Computed values

Crystal, Space group, Method, Enthalpy of formation [eV/atom]
tetragonal Sc2SrO2, P4/nmm, DFT-r2SCAN, -2.50
MnCH3PO3·H2O, Pnma, r2SCAN+rVV10, -1.29